Simulation summary

## glassy InGaZnO4, Zn atom (with a share of the trapped electrons; neighbours O at 1.85, 1.88 and 1.95 Å; nearest metal In at 2.89 Å; 3.29 Å from the defect) at an O vacancy (charge 0; the missing O was bonded to 2 Ga and 1 Zn; nearest metals In at 2.1 Å, Zn at 2.1 Å, Ga at 2.2 Å, Ga at 2.9 Å and In at 3.2 Å)
HSE06 on r²SCAN geometries results
remark: such values missed their lab check; a learned potential made the glass
quadrupole coupling C_Q of ⁶⁷Zn: 51.1 MHz
field-gradient asymmetry η: 0.55